DFT results

PET-OMat-S (machine-learned potential) predicts that ZrNbGeSi [R3m] has a lowest ω<sub>opt</sub>(Γ) (< 0 if imaginary) of 149.3 cm⁻¹.
DFT-PBE gives Li<sub>2</sub>BiAsF<sub>12</sub> [P-1] a lowest ω<sub>opt</sub>(Γ) (< 0 if imaginary) of 46.23 cm⁻¹ and an orientationally averaged electronic relative permittivity ε<sub>r</sub>,∞ of 2.148.
GFN1-xTB (tight binding) gives Si<sub>3</sub>C<sub>2</sub>Ge [Cmc2<sub>1</sub>] (remark: doubtful: it relaxed to a cell whose proportions differ from the given one's by over 8%) a lowest ω<sub>opt</sub>(Γ) (< 0 if imaginary) of 56.59 cm⁻¹.
GFN1-xTB (tight binding) gives SnGeC14 [Amm2] a lowest ω<sub>opt</sub>(Γ) (< 0 if imaginary) of 180.6 cm⁻¹.
MACE-MPA-0 (machine-learned potential) predicts that Ta<sub>2</sub>VCN<sub>2</sub> [Pm] has a lowest ω<sub>opt</sub>(Γ) (< 0 if imaginary) of 84.63 cm⁻¹.
DFT-PBEsol predicts that GaAlPAs [P3m1] (+1% biaxial strain in the (0001) plane) has a lowest ω<sub>opt</sub>(Γ) (< 0 if imaginary) of 54.00 cm⁻¹.
DFT-PBEsol predicts that AgCuSe [Cmcm] (+1.8% shear strain between [001] and [100]) has a lowest ω<sub>opt</sub>(Γ) (< 0 if imaginary) of 23.94 cm⁻¹.
Experiment gives unstrained WSe2 (P63/mmc) a refractive index of 4.5 (at 589 nm, only one index listed). PBE+D3(BJ) predicts that 2H-WSe<sub>2</sub> (biaxially strained by +1% in the (0001) plane) has a lowest ω<sub>opt</sub>(Γ) (< 0 if imaginary) of 25.39 cm⁻¹, an orientationally averaged electronic relative permittivity ε<sub>r</sub>,∞ of 13.14 and a zero-frequency electronic refractive index (directional average) of 3.625.